formula  space group  system  method  kinetic energy distribution (KED) fraction for the B atom in the defect  fraction of the mode's kinetic energy on one N atom 1.69 Å from the defect B atom  fraction of the mode's kinetic energy on one N atom 1.65 Å from the defect B atom  fraction of the mode's kinetic energy on one N atom 1.71 Å from the defect B atom  fraction of the mode's kinetic energy on one N atom 1.57 Å from the defect B atom  vibration angle of the defect's B atom with respect to the c-axis [degrees]
wurtzite GaN  #186  boron at the gallium position next to cadmium at the gallium position (B_Ga–Cd_Ga), charge -1, C1 symmetry, local vibrational mode: the 6th highest of 7, in a phonon gap  r2SCAN  0.28  0.14  0.14  0.14  0.09  34